Simulation summary

2×1-reconstructed (100) face of silicon with each row consisting of identically oriented NH2–Si–Si–H dimers, band of the antisymmetric Hf-Cl stretch of Cl bonded to Hf (mixed with the motion of the slab's own bonds; one mode per cell) at the reacting site after the step N-H* + HfCl4 → N-HfCl3* + HCl, cell area 1.2 nm²
functional: r²SCAN+rVV10
remark: the product may have lower forms; less sure, as it couples to atoms that were held
harmonic vibrational wavenumber ν̃: 332 1/cm
harmonic frequency of the deuterated isotopologue (D replacing H): 328 1/cm

fluorinated α-Al2O3(0001) with 15.3 F/nm², reaction Al* + CH3CN(g) → Al(CH3CN)* at a top Al atom (originally bonded to 3 O and 3 F), 1.37 nm² surface cell
functional: RPBE//r²SCAN+rVV10
remark: not checked against measurements; a state may be metastable
reaction energy ΔE for taking up the ligand: 0.88 eV

graphite(0001) surface, one impact of a neutral 5 eV Ar atom, polar angle of incidence 60°, impact parameters of 1.62 Å and 0.99 Å with respect to two first-layer C atoms, surface temperature 0 K, evaluated when the force on the projectile peaks
functional: r²SCAN+rVV10 on r²SCAN geometries
remark: not checked against measurements; one trajectory, not a mean
potential energy referenced to the undisturbed surface and a distant projectile: 0.86 eV

low-density amorphous InGaZnO4 (5.24 g/cm³), O atom (bonded to 1 In and 2 Zn; to 1 In and 3 Zn without the defect; 3.91 Å from the defect) at interstitial H (charge +1; as a hydroxyl; nearest metals Zn at 2.4 Å, Zn at 2.4 Å, In at 2.7 Å, In at 2.7 Å and In at 2.7 Å)
functional: HSE06 on r²SCAN geometries
remark: such values missed their lab check; a learned potential made the glass
¹⁷O quadrupolar coupling constant C_Q: 4.36 MHz

perovskite SrTiO3 with 4 Sr replaced by Ca in a supercell of 8 formula units, one quasi-random cell, (001) film at -3% biaxial strain, space group P42mc, pseudocubic axes a ≤ b
functional: PBEsol on r²SCAN+rVV10 geometries
remark: this method missed its lab check; for one orientation of the dopants
optical relative permittivity parallel to a: 5.75
ion-clamped dielectric constant along b: 5.75
c-axis electronic dielectric constant: 4.99

N2H4 on an otherwise clean Ru(0001) surface, 0.99 intact molecules per nm²
functional: rev-vdW-DF2
remark: the same calculation in r2SCAN+rVV10 missed its lab check
adsorption energy (negative if bound): -1.74 eV

SiO2 (amorphous, dried, strained exposed Si, 1.4 free OH/nm²), reaction Mo(CO)6 → Mo(CO)5* + CO, surface cell area 1.45 nm², p = 10 Pa
functional: transition-state theory on optB88-vdW//r²SCAN+rVV10
remark: r2SCAN+rVV10 missed its lab check on sticking probabilities; one patch of a glass that a learned potential made; the slab has a lower form
Arrhenius activation energy of the surface reaction starting from the adsorbed state at 250 °C: 1.23 eV
base-10 logarithm of the unimolecular rate constant from the adsorbed state in s⁻¹ at 250 °C: 1.5
log kb (base 10, backward reaction, s⁻¹) at 250 °C: 8.6
log10 of the reactive uptake coefficient at 250 °C: -8.7

bare Cu(111), O atom (bonded to 3 Cu of the surface) of the adsorbed product of the step RuO4 → RuO3* + O*, coverage 1.14 per nm²
functional: PBEsol ΔSCF on r²SCAN+rVV10 geometries
remark: not checked against measurements; the product may have lower forms
O 1s CLS vs. Ru-bonded O in gas-phase RuO4 (WF of the adsorbate-free surface added): -5.43 eV

fluorinated bixbyite In2O3(111), with 3.4 F per nm², reaction In(OCH3)* + 2 F* → In vacancy + InF2(OCH3)(g) at a top In atom (originally bonded to 3 O and 3 F), 1.78 nm² cell
functional: ωB97M-V//r²SCAN+rVV10
remark: not checked against measurements
desorption energy of the volatile etch product: 6.96 eV

Cl impurity at the bcc-Mo Σ11(113)[1-10] STGB, 0.99 nm² per solute atom
functional: GGA-PBEsol
remark: only its sign in r2SCAN was checked against measurements
solute-induced change in the work of separation per solute atom in the Rice-Wang model, lowest-energy site on either fracture surface (negative = embrittling): -3.72 eV

RuCp2 adsorbed on fluorinated bixbyite Y2O3(111), with 3.1 bridging F per nm², 0.52 intact molecules per nm²
functional: r²SCAN+rVV10
E_def(surface): 0.10 eV
adsorbate distortion energy: 0.02 eV
interaction energy between the deformed adsorbate and the deformed surface: -1.29 eV
nonlocal dispersion contribution to the adsorption energy: -0.47 eV

single Al adatom on clean NiSi(010) (Pnma setting with b as the shortest axis)
functional: r²SCAN+rVV10
remark: this method missed its lab check on barriers; probably depends on the cell's size; the thin slab distorts; the surface is metastable, as it has a lower form
surface migration energy by the hopping mechanism, second easiest direction: 1.419 eV